Computed values

Compound & Space group & Case & Functional & Result \\
\hline
Ti4Co3Pd & R-3m, rhombohedral & neutral cobalt-site vacancy (14-fold site), 32-atom cell & DFT (PBEsol) & N(E) within ~0.4 eV of EF 1.165 states/eV per atom; largest single-site spin moment (m_max) 0.000 μ_B \\
TiNbWN3 & P-6, hexagonal & neutral interstitial oxygen atom, 36-atom cell & BEEF-vdW & N(E) within ~0.4 eV of EF 0.113 states/eV per atom \\